{"formula": "BaMo2F8", "sg": "Immm", "case": "(010) facet, 8.3 Å thick film", "xc": "r²SCAN+D3(BJ)", "remark": "not the ground state", "largest spin moment on one atom [μB]": 1.929}
{"formula": "CsRbAuP", "sg": "Amm2", "case": "neutral antisite gold on the cesium sublattice (Au_{Cs}), 32-atom simulation cell", "xc": "DFT (r2SCAN)", "mean outward shift of the defect site's first shell of neighbours [Å]": -0.141, "largest shift of a host atom [Å]": 1.058}
{"formula": "VCo5Cu2", "sg": "I4/mmm", "xc": "DFT (r2SCAN)", "remark": "doubtful", "density of states within about 0.4 eV of the Fermi level [states/eV per atom]": 0.774, "spin polarisation near the Fermi level [%]": -55.68, "largest spin moment on one atom [μB]": 1.703}
{"formula": "CaMo6Te6", "sg": "P-6", "case": "neutral antisite calcium on the molybdenum sublattice (Ca_{Mo}) (site 1 of 2), 26-atom simulation cell", "xc": "DFT-PBEsol", "calculated widest gap near the Fermi level [eV]": 0.410, "calculated gap between filled and empty levels [eV]": 0.410}
{"formula": "Mg3IrGa3Ge2", "sg": "P-62m", "case": "(10-10) surface, 5.9 Å film", "xc": "MGGAC", "density of states within about 0.2 eV of the Fermi level [states/eV per atom]": 0.291}
{"formula": "palladium ditelluride", "sg": "P-3m1", "xc": "DFT (r2SCAN)", "density of states within about 0.4 eV of the Fermi level [states/eV per atom]": 0.470}
{"formula": "Hg2Zn3Se5", "sg": "Imm2", "xc": "HISS", "calculated smallest direct gap [eV]": 1.487}
{"formula": "PoSbBr", "sg": "P3m1", "case": "Sc substituting for Po, 1 in 9", "xc": "DFT-PBEsol", "net spin moment of the cell [μB]": 1, "largest spin moment on one atom [μB]": 0.221}
{"formula": "carbon nitride imide (HC2N3)", "case": "neutral hydrogen vacancy (V_{H}), 48-atom simulation cell", "xc": "DSH", "calculated gap between filled and empty levels [eV]": 3.549, "net spin moment of the cell [μB]": 1, "largest spin moment on one atom [μB]": 0.537}
{"formula": "Ca2Ir2GaSi", "sg": "P4mm", "case": "Na substituting for Ca (8-fold site), 1 in 8", "xc": "rev-vdW-DF2", "density of states within about 0.4 eV of the Fermi level [states/eV per atom]": 0.367}
{"formula": "VNi2Al", "sg": "Fm-3m", "case": "(110) facet, 8.1 Å thick film", "xc": "DFT (r2SCAN)", "surface energy [J/m²]": 2.11}
{"formula": "BaGa2Ge2", "sg": "P-3m1", "xc": "rev-vdW-DF2", "density of states within about 0.2 eV of the Fermi level [states/eV per atom]": 0.252}
{"formula": "yttrium(III) oxide", "case": "(001) slab, ≈13 Å thick, Y → Gd substitution at the outermost Y sites", "xc": "DFT-PBEsol", "net magnetic moment [μB per atom]": 0.70}
{"formula": "Cs2NiBr5", "sg": "I4mm", "case": "(100) facet, 15.0 Å thick film", "xc": "HISS", "calculated band gap [eV]": 1.16}
{"formula": "CuZr2Sb3", "sg": "P-4m2", "case": "Sn substituting for Sb (8-fold site), 1 in 12", "xc": "DFT (LDA)", "substitution energy [eV]": 0.74}
{"formula": "PbHfO3", "sg": "R-3", "case": "(10-11) surface, 13.9 Å film", "xc": "BLYP", "remark": "doubtful: it includes the strain energy of another functional's geometry", "surface energy [J/m²]": 0.75}